isolated neutral Sr–Pb diatomic system, lowest-energy electronic solution found
functional: scalar-relativistic r2SCAN
highest occupied orbital energy (0.8 Å apart): -3.92 eV
highest occupied orbital energy (0.9 Å apart): -3.88 eV
highest occupied orbital energy (1 Å apart): -3.89 eV
highest occupied orbital energy (1.1 Å apart): -3.87 eV
highest occupied orbital energy (1.2 Å apart): -3.79 eV
highest occupied orbital energy (1.3 Å apart): -3.69 eV

isolated neutral Xe–Au diatomic system, lowest-energy electronic solution found
functional: scalar-relativistic r2SCAN
highest occupied orbital energy (1.5 Å apart): -3.62 eV
highest occupied orbital energy (1.6 Å apart): -3.77 eV
highest occupied orbital energy (1.8 Å apart): -4.02 eV
highest occupied orbital energy (2 Å apart): -4.29 eV
highest occupied orbital energy (2.2 Å apart): -4.59 eV
highest occupied orbital energy (2.4 Å apart): -4.89 eV

an isolated pair of neutral Be and N atoms, lowest electronic state found
functional: scalar-relativistic r2SCAN
highest occupied orbital energy (1.2 Å apart): -5.60 eV
highest occupied orbital energy (1.3 Å apart): -5.95 eV

an isolated pair of neutral Br and Ir atoms, lowest electronic state found
functional: scalar-relativistic r2SCAN
highest occupied orbital energy (0.35 Å apart): -4.32 eV
highest occupied orbital energy (0.4 Å apart): -4.94 eV
highest occupied orbital energy (0.45 Å apart): -5.86 eV
highest occupied orbital energy (0.5 Å apart): -5.76 eV
highest occupied orbital energy (0.6 Å apart): -5.64 eV
highest occupied orbital energy (0.7 Å apart): -5.72 eV